Calculated properties

formula	space group	system	method	remark	result
(100)-oriented In10Sn4Bi surface	I4/m	11.2 Å film	DFT-HSE06	doubtful: it includes the strain energy of another functional's geometry	surface formation energy 0.35 J m-2
SiGe	P4122	neutral Si_Ge defect, 64-atom cell, Si-rich	DFT-HSE06	doubtful: it includes the strain energy of another functional's geometry	energy of formation 0.01 eV
BaCa2Zn11	Immm	-	DFT-r2SCAN	-	formation energy -0.24 eV/atom
(100)-oriented MnCu4S5 surface	I-4	8.1 Å film	vdW-DF2	-	magnetic moment 0.10 μ_B/atom
(100)-oriented Mn2Zr2CGe2 surface	I4/mmm	9.5 Å film	DFT-r2SCAN	-	workfunction 4.00 eV
NaLiCaBr4	Cm	-	DFT-r2SCAN	-	calculated band gap E_g 5.15 eV
stibnite Sb2S3	-	-	rev-vdW-DF2	-	electron band mass 0.44 m_e
LaCN2F	Cmcm	Lu_La defect, 1 in 6	HISS	-	calculated largest E_g near the Fermi energy 4.553 eV; calculated HOMO-LUMO energy gap ΔE_HL 4.553 eV
(010)-oriented Ti5In surface	Amm2	7.3 Å film	r²SCAN+D3(BJ)	-	surface formation energy 2.17 J m-2
ZrAl3	C2/m	neutral Zr_Al defect (site 3 of 3), 32-atom cell, Al-rich	DFT-PBEsol	doubtful: it relaxed to a cell whose proportions differ from the given one's by over 8%	energy of formation 2.67 eV
MgCdSeTe	R3m	(11-20) surface, 4.4 Å film	DFT-HSE06	-	calculated band gap E_g 3.33 eV
(101)-oriented SrCo2N2 surface	I4/mcm	12.1 Å film	DFT-r2SCAN	-	workfunction 3.64 eV
Fe3Co2Pt	P-3m1	(10-10) surface, 14.0 Å film	DFT-PBEsol	doubtful: the result may have an error that comes from the set-up or the analysis	largest local spin magnetic moment μ_spin 2.950 Bohr magnetons
Cu4Sn3Bi	Pmm2	Pb_Bi defect, 1 in 4	DFT-HSE06	-	ΔE_sub 0.04 eV
(001)-oriented Na2AgCl3 surface	I4/mmm	8.3 Å film	AM05	-	surface formation energy 0.13 J m-2
HfMoSn3Se10	Cm	2D sheet, 1 layer	vdW-DF-cx	doubtful	workfunction 5.55 eV
Hf2NbC3	I4/mmm	-	MVS	-	D(E) averaged from about 0.2 eV below to about 0.2 eV above E_F 0.203 states/eV per atom
Mn2Pd3	I4/mmm	-	MACE-MPA-0 (machine-learned potential)	not the ground state; without LO-TO splitting	highest Γ-point phonon frequency 216 cm⁻¹
(010)-oriented TiBi2 surface	Fddd	10.1 Å film	DFT-PBEsol	-	calculated band gap E_g 0.00 eV
CaNi4O8	R-3m	Cl_O defect (site 1 of 2), 1 in 16	DFT-r2SCAN	-	M_tot per cell 5 Bohr magnetons; largest local spin magnetic moment μ_spin 1.653 Bohr magnetons
HfZrTiS6	P3m1	-	r²SCAN+D3(BJ)	-	length of lattice vector a 3.582 Å; unit-cell edge length c 17.39 Å
Sn2GeSiO8	Imm2	(010) surface, 9.7 Å film	HSEsol	doubtful: it includes the strain energy of another functional's geometry	surface formation energy 1.16 J m-2
MoRuGe	-	(11-20)-oriented film, about 8 Å thick (on the ordered crystal's own axes), with W for the outermost Ru	DFT-PBEsol	-	workfunction 4.70 eV
CaPtSi	P213	(001) surface, 9.5 Å film	DFT-r2SCAN	-	calculated band gap E_g 0.00 eV